Formula; Space group; System; Theory; Remark; Result
mono-F-terminated Si(111), one F per top-layer Si; -; etch step (*Si)3SiF + CF3(g) → (*Si)2SiF(CF3) + *Si• (CF3• breaking the Si-Si back bond), 1.15 nm² supercell; HSE06-D3(BJ)//r2SCAN+rVV10 with a ωB97M-V cluster correction; not checked against measurements; reactant adsorption energy before reaction (negative means binding) -0.12 eV
gaseous CoO(OH)2; -; name: dihydroxooxocobalt; ωB97M-V//ωB97X-D3(BJ); -; "proportion of Co 3d character in the vertically ionised molecular orbital 84 %; proportion of Co 4s character in the vertically ionised molecular orbital 9 %; proportion of O 2p character in the vertically ionised molecular orbital 7 %; rms radius of the hole orbital for vertical ionization 0.9 Å"
amorphous SiO2 with 4.1 OH per nm²; -; "C atom (in C4H12N, which has no bond to the surface; bonded to 3 H and C; 2.6 Å above the adsorbate-free surface's top heavy atom) of reacted HNEt2 (turned into C4H12N (with H from the slab, with no bond to the surface)), coverage 0.69 per nm²"; r2SCAN on r2SCAN+rVV10 geometries; "one small patch, and a learned potential made the glass; the surface is metastable, as it has a lower form; other products may be lower"; "ground-state Bader charge of C -0.05 e; Bader atomic charge q(C) in the core-hole final state, hole charge counted -1.14 e; adsorbate Bader electron gain in the core-hole state (overstates charge transfer) 0.05"
clean CoSi2(111) surface with Si–Co–Si trilayer termination; -; "C atom (in CH3; bonded to 3 H, and to Si of the surface) of reacted AlHMe2 (split into CH3Al (on Co and Si), H (on Co and Si) and CH3 (on Si)), coverage 0.91 × 10¹⁴ cm⁻²"; PBEsol ΔSCF on r2SCAN+rVV10 geometries; "not checked against measurements; other products may be lower"; core-level C 1s binding-energy shift (relative to C bonded to 3 H and Al in gaseous AlHMe2, after adding the adsorbate-free surface's work function) -1.22 eV
rutile TiO2 with 1 N for O and 1 F for O in 16 formula units; -; lowest arrangement found, stress-free, space group Fmm2; DFT (PBEsol); not checked against measurements; "lowest zone-center optical phonon frequency of the 48-atom cell without LO-TO splitting 37 cm^-1; frequency of the highest zone-center optical mode (48 atoms per cell, no LO/TO splitting) 880 cm^-1"
the gas-phase dissociative ionization e⁻ + RhCp(CO)(py) → Rh(CO)(py) + Cp⁺ + 2 e⁻; -; py: pyridine; ωB97M-V//ωB97X-D3(BJ); not checked against measurements; reaction threshold energy from thermochemistry at 0 K 11.29 eV
amorphous indium gallium zinc oxide with an atomic ratio of In:Ga:Zn = 4:2:3; -; "O atom (bonded to 2 In and 1 Zn; 2.38 Å from the defect) at an O vacancy holding one H (charge -1; as H on metal; the missing O was bonded to 3 In and 1 Zn; nearest metals In at 1.9 Å, In at 2.2 Å, In at 2.2 Å, In at 2.4 Å and Zn at 2.9 Å)"; HSE06 on r2SCAN geometries; "such values missed their lab check; a learned potential made the glass; it may ionize in a larger cell; metals trap two of the electrons, and in HSE06 such forms are almost never as stable as charge +1"; C_Q(¹⁷O) 5.34 MHz
amorphous indium gallium zinc oxide with an atomic ratio of In:Ga:Zn = 1:3:6; -; "Zn atom (bonded to 4 O; 2.40 Å from the defect) at interstitial H (charge -1; as a hydroxyl; nearest metals Zn at 2.4 Å, Zn at 2.4 Å, In at 2.6 Å, Zn at 2.7 Å and Zn at 2.7 Å)"; r2SCAN meta-GGA; "not checked against measurements; a learned potential made the glass; metals trap two of the electrons, and in HSE06 such forms are almost never as stable as charge +1; without the cell's charged background, about 0.2 eV higher per unit of positive charge; with the core hole its sign may differ"; "initial-state chemical shift of the Zn 1s binding energy from its mean in the defect-free film 0.04 eV; Zn 1s BE shift (initial state only, same atom, defective minus pristine) 0.06 eV"
HCOOH + Cl → HCOO + HCl reaction with all species adsorbed on Mo(110); -; -; harmonic transition-state theory on RPBE//rev-vdW-DF2; -; "lg(k_f/s⁻¹) at 200 °C, site-normalised, unit coverages 0.0; lg(k_f/s⁻¹) at 300 °C, site-normalised, unit coverages 2.3; lg(k_f/s⁻¹) at 400 °C, site-normalised, unit coverages 4.0; base-10 logarithm of the per-site reverse rate constant in s⁻¹ at 300 °C and unit coverages 10.3"
Gd-doped polar orthorhombic Hf0.25Zr0.75O2 (Pca2₁) with Gd on 12.5% of cation sites and charge-compensating vacancies on 3.12% of O sites; -; relaxed lattice parameters and positions (zero stress), one Zr21Hf7Gd4O62 SQS, no configurational averaging; r2SCAN meta-GGA; "not checked against measurements; the polar phase is strongly distorted; a more distorted form of the stress-free polar phase is lower"; "lattice parameter a 5.271 Å; cell parameter b 5.136 Å; c-axis length 5.141 Å"
zinc blende AlN doped with 8.33% B on the cation sites; -; relaxed lattice parameters and positions (zero stress), one Al44B4N48 SQS, no configurational averaging; HSE06 on r2SCAN+rVV10 geometries; not checked against measurements; energy referenced to the wurtzite polymorph 42.9 meV per formula unit
Y-doped ferroelectric orthorhombic ZrO2 (Pca2_1, 12.5% of cation sites) with charge-compensating vacancies on 3.12% of the O sites and the dopants successively filling adjacent cation planes perpendicular to the a axis; -; mechanically free Zr28Y4O62 cell, single-domain switching, spacer layers turning polar and polar layers nonpolar; HSE06 on r2SCAN+rVV10 geometries; "not checked against measurements; the polar phase is strongly distorted"; ferroelectric switching energy barrier 44.5 meV per formula unit
wurtzite Al0.67Sc0.33N with Ti on 4.17% of the cation sites and C on 4.17% of the anion sites; -; stress-free, one quasi-random Al30Sc16Ti2C2N46 cell; r2SCAN+rVV10; -; "effective coordination number of aluminum 4.0; average bond length l_av of Al 1.911 Å; effective coordination number of scandium 4.0; average bond length l_av of Sc 2.084 Å; effective coordination number of titanium 4.0; average bond length l_av of Ti 1.957 Å"
TiN(001)/m-HfO2(010)/TiN(001) (+3.7 O/nm²); -; "O vacancy (4.3 Å into the monoclinic HfO2(010) from the electrode's outer plane; nearest its centre are Hf at 2.2 Å, O at 2.3 Å and O at 2.5 Å) in a stack"; PBEsol on r2SCAN geometries; "atoms' shifts narrowly missed their lab check; one small model of the interface; includes a wider rearrangement of the stack"; "defect-induced initial-state Hf 4f core-level shift for one atom 2.2 Å from the defect center 0.32 eV; defect-induced initial-state O 1s core-level shift for one atom 2.3 Å from the defect center 0.12 eV; defect-induced initial-state O 1s core-level shift for one atom 2.5 Å from the defect center 0.28 eV; defect-induced initial-state Hf 4f core-level shift for one atom 2.5 Å from the defect center 0.27 eV; change in O 1s binding energy on introducing the defect (initial-state model, single atom, lower in value of 2 kinds of site 2.6 Å from the defect centre) 0.14 eV; initial-state contribution to the defect-induced O 1s binding-energy shift ΔE_B of an individual atom 2.6 Å from the defect center (algebraically higher of 2 distinct shifts at that distance) 0.22 eV"
a single Cu adatom on Ru(0001); -; -; r2SCAN+rVV10; the program warned about an electronic state; "minimum adatom–Ru distance at the TS of the lowest-barrier hop 2.43 Å; height above the topmost atom of the clean surface at the saddle point of the lowest-barrier hop 1.97 Å; q_Bader at the saddle point of the easiest hop 0.08 e; magnitude of the adatom's Hirshfeld spin moment at the transition state of the lowest-barrier hop 0.00 Bohr magnetons"
InGaZnO4 (amorphous, quench rate = 270 K/ps); -; "Zn atom (bonded to 5 O; 3.87 Å from the defect) at an O vacancy holding one H (charge +1; as H on metal; the missing O was bonded to 2 In and 1 Ga; nearest metals Ga at 1.9 Å, In at 2.1 Å, In at 2.5 Å, Ga at 3.5 Å and In at 3.5 Å)"; HSE06 on r2SCAN geometries; "such values missed their lab check; a learned potential made the glass"; electric quadrupole interaction constant C_Q(⁶⁷Zn) 25.6 MHz
gaseous Nb(NtBu)Br2⁺; -; singlet, cation of: dibromo(tert-butylimido)niobium; ωB97X-D3(BJ); -; "distance between Nb and N 1.689 Å; center–ligand internuclear distance R(Nb–Br) 2.371 Å; ∠Br–Nb–Br 109 degrees; ∠Br–Nb–N 104 degrees"
gaseous GaCl2(OCH2CF3); -; name: dichloro(2,2,2-trifluoroethoxo)gallium; ωB97M-V//ωB97X-D3(BJ); -; "Ga 4s character of the added electron's orbital in the geometry-optimised anion 36 %; Ga 4p character of the added electron's orbital in the geometry-optimised anion 26 %; Cl 3p character of the added electron's orbital in the geometry-optimised anion 24 %; contribution from outside the free atoms' occupied shells to the extra electron's orbital in the optimised anion 8 %; RMS radius of the excess-electron orbital in the relaxed anion 2.0 Å"
Ni2Ge; Pnma; r2SCAN structure, axes b < a < c; r2SCAN meta-GGA; -; average Fermi velocity 4.33 ×10⁵ m/s
reaction ScCp2* → Sc(Cp)* + (Cp)* on Al/Sc-terminated Al3Sc(111); -; -; optB88-vdW//rev-vdW-DF2; the same calculation in rev-vdW-DF2 missed its lab check; reaction barrier measured from the adsorbed reactant 0.58 eV
amorphous indium gallium zinc oxide with an atomic ratio of In:Ga:Zn = 1:3:2; -; H on metal at interstitial H (charge -1); HSE06 on r2SCAN geometries; "such values missed their lab check, which had only other elements; a learned potential made the glass; some sites aren't minima in HSE06; some sites include a lasting rearrangement of the glass; most sites probably have a lower form"; "avg. absolute ²H QCC (C_Q, 20 sites) 0.064 MHz; minimum magnitude of the ²H quadrupolar coupling constant C_Q over 20 sites 0.036 MHz; unsigned quadrupolar coupling C_Q of the ²H nucleus, greatest value among 20 sites 0.088 MHz; site-to-site variation in the absolute ²H quadrupole coupling constant C_Q (1σ, 20 sites) 0.015 MHz; size of the quadrupole coupling C_Q of ²H (mean over the 4 sites where it's bonded to 1 Ga) 0.074 MHz; size of the quadrupole coupling C_Q of ²H (mean over the 3 sites where it's bonded to 1 Ga and 1 Zn) 0.069 MHz"
ZrO2 with the monoclinic P21/c structure, Cd acceptors on 9.38% of the cation sublattice, O-site vacancies (4.69%) providing charge compensation; -; relaxed lattice parameters and positions (zero stress), one Zr29Cd3O61 SQS, no configurational averaging; r2SCAN meta-GGA; not checked against measurements; calculated band gap (counting any defect levels) 3.59 eV
AlN(10-10) surface with each top-layer Al capped by one NH2 and each top-layer N by one H; -; gain peak (mostly the scissor of NH2 bonded to Al) in the infrared difference spectrum (after less before, reacting groups only, field normal to the surface, 20 cm-1 line width) of the step N-H* + HfCl4 → N-HfCl3* + HCl, 0.9 nm² surface cell; r2SCAN+rVV10; "not checked against measurements; noisy force constants; the product may have lower forms"; per-cell gain in infrared absorption intensity, given as that of one equally tall line 23 km/mol
gaseous triisopropoxooxovanadium (VO(OiPr)3); -; V atom (bonded to 4 O), molecule in vacuo; r2SCAN on r2SCAN+rVV10 geometries; -; "ground-state Bader charge of V 2.18 e; Bader atomic charge q(V) in the core-hole final state, hole charge counted 1.88 e"